First-principles data

- CdGaPSe in R3m: HSE06 hybrid DFT (remark: doubtful: it includes the strain energy of another functional's geometry) formation enthalpy -0.54 eV/atom
- TeP2O6F2 in P-3: HSE06+D3 cell parameter a 5.212 Å, lattice constant c 6.812 Å, mass density 3.352 g/cm3, mean NN distance 1.574 Å, smallest first-neighbour distance of oxygen 1.512 Å, longest O bond length in the first coordination shell 1.512 Å
- FeCo3Ge in Cmcm: HSE06 hybrid DFT magnetic moment 1.60 μB/atom
- Nb2GaC (niobium gallium carbide) in R-3m, in the unit cell of V2GaC: DFT (PBEsol) near-Fermi-level density of states (DOS, window half-width ≈ 0.2 eV) 0.349 states/eV per atom, Fermi-surface average of v_F 6.026 10⁵ m/s
- SrPdCl6 in R-3: SevenNet-l3i5 (machine-learned potential) incompressibility 19 GPa
- Rh4NiCu5 in P3m1, -1% (0001) biaxial strain: DFT (PBEsol) (0001) out-of-plane strain 0.732 %
- TiV3S2Se4Te2 in P3m1: DFT-LDA magnetic moment 0.16 μB/atom
- AuIn2 in Pnma, -1% (001) biaxial strain: r2SCAN meta-GGA near-Fermi-level density of states (DOS, window half-width ≈ 0.4 eV) 0.372 states/eV per atom, ΔE vs. the undeformed cell 1.455 meV/atom, half-trace of the in-plane stress tensor (compression negative) -1.047 GPa
- Mn4Co8Pb3Si in R-3m: r2SCAN meta-GGA mass density 10.54 g/cm3, mean NN distance 2.472 Å, cell parameter a 4.192 Å, lattice constant c 41.66 Å, mean bond length between the Pb site and its 8 nearest neighbours 2.615 Å
- Pd3Ni3GeSi5 in P4mm: r2SCAN meta-GGA incompressibility 166 GPa
- TaPdNi2 in P4/mmm, in the unit cell of TaFeNi2: HSE06 hybrid DFT magnetic moment 0.23 μB/atom
- ZrCu2Sn in P63/mmc: PET-OMat-S (machine-learned potential) shear modulus (VRH average) 41.05 GPa, Young's modulus (Voigt–Reuss–Hill average) 110.1 GPa, stiffness matrix element C11 175.4 GPa, stiffness matrix element C12 121.5 GPa, stiffness matrix element C13 73.02 GPa, stiffness matrix element C33 162.1 GPa